Calculated properties

porous organosilicate glass (SiCOH) with a CH3:Si ratio of 2:3 (Si₂₇C₁₈O₄₅H₅₄ model), reaction Si-CH3 + HF → Si-F + CH4 of one molecule with one Si-CH3 bond, attack on Si bonded to 3 O and 1 C, cleaving one typical 1.83 Å bond to C that carries 3 H and 1 Si, at 110°, 110° and 112° to that bond
functional: PBE0-D3(BJ) on r²SCAN+rVV10 geometries
remark: not checked against measurements; the glass is a bond-switching model
energy of the molecule beside the bond before it reacts (relative to the free gas and the empty glass): -0.39 eV

fluorinated silicate glass (SiOF) containing 7 at.% F (Si₃₆F₈O₆₈ cell), reaction Si-F + H2 → Si-H + HF of one molecule with one Si-F bond, one 1.58 Å bond sampled as typical, leaving F initially bonded to 1 Si, attacked Si lying 1.58 Å from its F neighbour and 1.60, 1.61 and 1.61 Å from its three O neighbours
functional: r²SCAN+rVV10
remark: not checked against measurements; the glass is a bond-switching model
energy of the molecule beside the bond before it reacts (relative to the free gas and the empty glass): -0.11 eV

amorphous Si₄₀O₇₀ cell representing SiOₓ at x = 1.75, reaction Si-O + NH3 → Si-NH2 + H-O of one molecule with one Si-O bond, one representative site, d(Si–O) = 1.61 Å, ∠Si–O–Si = 142°, attacked Si bound to 4 O, leaving O to 2 Si
functional: PBE0-D3(BJ) on r²SCAN+rVV10 geometries
remark: not checked against measurements; the glass is a bond-switching model; other bonds change too
energy of the molecule beside the bond before it reacts (relative to the free gas and the empty glass): -0.50 eV

bond-switching model of amorphous SiO₂ at normal density, reaction Si-O + HF → Si-F + H-O of one molecule with one Si-O bond, one representative site, d(Si–O) = 1.62 Å, ∠Si–O–Si = 157°, attacked Si bound to 4 O, leaving O to 2 Si
functional: PBE0-D3(BJ) on r²SCAN+rVV10 geometries
remark: not checked against measurements; the glass is a bond-switching model
energy of the molecule beside the bond before it reacts (relative to the free gas and the empty glass): -0.22 eV

La₂Si₂O₇ with an amorphous structure, reaction Si-O + H2O → Si-OH + H-O of one molecule with one Si-O bond, for one 1.59 Å Si–O bond chosen for a low-energy transition state, attacked Si bonded to 4 O, leaving O bonded to 1 Si and 2 La at 105° and 141° to that bond
functional: r²SCAN+rVV10
remark: not checked against measurements; a learned potential made the glass; other bonds change too; the search is unsure in glasses with a metal
energy of the molecule beside the bond before it reacts (relative to the free gas and the empty glass): -0.69 eV

amorphous SiCN:H dielectric whose H atomic fraction is 21% (represented by Si₄₆N₃₂C₂₆H₂₈), reaction Si-H + HF → Si-F + H2 of one molecule with one Si-H bond, at one 1.49 Å bond picked as typical, with the attacked Si bonded to H at 1.49, N at 1.80, C at 1.88 and C at 1.96 Å, and the leaving H to 1 Si
functional: r²SCAN+rVV10
remark: not checked against measurements; the glass is a bond-switching model; this glass's gap and easiest reactions may be those of defects
energy of the molecule beside the bond before it reacts (relative to the free gas and the empty glass): -0.57 eV

amorphous hydrogenated silicon-rich nitride (SiN:H) with 13 atomic percent hydrogen (simulation cell Si₅₂N₅₆H₁₆), reaction Si-N + HF → Si-F + H-N of one molecule with one Si-N bond, one scissile bond of 1.75 Å, chosen for a low-energy TS, Si under attack linked to 3 N and 1 Si, leaving-group N linked to 3 Si at 113° and 116° to the scissile bond
functional: r²SCAN on r²SCAN+rVV10 geometries
remark: not checked against measurements; the glass is a bond-switching model
energy of the molecule beside the bond before it reacts (relative to the free gas and the empty glass): -0.62 eV

amorphous Al2O3, reaction Al-O + H2S → Al-SH + H-O of one molecule with one Al-O bond, at one 1.88 Å bond picked for a low transition state and for a low product, with the attacked Al bonded to 5 O, and the leaving O to 3 Al at angles of 94° and 131° to the bond
functional: r²SCAN+rVV10
remark: not checked against measurements; a learned potential made the glass; other bonds change too; the search is unsure in glasses with a metal
energy of the molecule beside the bond before it reacts (relative to the free gas and the empty glass): 0.47 eV

Si₂N₂O with an amorphous structure, reaction Si-N + HF → Si-F + H-N of one molecule with one Si-N bond, one typical site, r(Si–N) = 1.75 Å, CN of attacked Si = 2 O + 2 N, CN of leaving N = 3 Si, θ(Si–N–Si) = 131°, 132° from the reacting bond
functional: r²SCAN on r²SCAN+rVV10 geometries
remark: not checked against measurements; a learned potential made the glass
energy of the molecule beside the bond before it reacts (relative to the free gas and the empty glass): -0.17 eV

amorphous SiBCN with 8% H (modelled as Si28B24N54C8H10), reaction B-C + H2 → B-H + H-C of one molecule with one B-C bond, at one 1.42 Å bond picked for a low product, with the attacked B bonded to 1 N and 1 C, and the leaving C to 1 B and 2 Si at angles of 117° and 125° to the bond
functional: rev-vdW-DF2 on r²SCAN+rVV10 geometries
remark: not checked against measurements; the glass is a bond-switching model; this glass's gap and easiest reactions may be those of defects
energy of the molecule beside the bond before it reacts (relative to the free gas and the empty glass): -0.20 eV

Al₂SiO₅ with an amorphous structure, reaction Al-O + H2O → Al-OH + H-O of one molecule with one Al-O bond, single reaction site picked for a low TS: breaking bond 1.92 Å, first shell of attacked Al 5 O, first shell of leaving O 3 Al, angles to the bond at leaving atom 124° and 127°
functional: rev-vdW-DF2 on r²SCAN+rVV10 geometries
remark: not checked against measurements; a learned potential made the glass; the search is unsure in glasses with a metal
energy of the molecule beside the bond before it reacts (relative to the free gas and the empty glass): -1.60 eV

amorphous silicon oxycarbide with 9% C and no H (modelled as Si42C10O64), reaction Si-C + H2O → Si-OH + H-C of one molecule with one Si-C bond, at one 1.94 Å bond picked for a low transition state, with the attacked Si bonded to 3 O and 1 C, and the leaving C to 4 Si at angles of 106°, 110° and 114° to the bond
functional: r²SCAN on r²SCAN+rVV10 geometries
remark: not checked against measurements; the glass is a bond-switching model
energy of the molecule beside the bond before it reacts (relative to the free gas and the empty glass): -0.40 eV